| Formula | Space group | Case | Theory | Density of states within about 0.2 eV of the Fermi energy [states/eV per atom] | ΔE vs. the undeformed cell [meV atom⁻¹] | Mean in-plane normal stress in the tension-positive convention [GPa] |
|---|---|---|---|---|---|---|
| V4Ni | C2/m | -3% biaxial strain in the (001) plane | r2SCAN+rVV10 | 1.228 | 17.85 | -5.706 |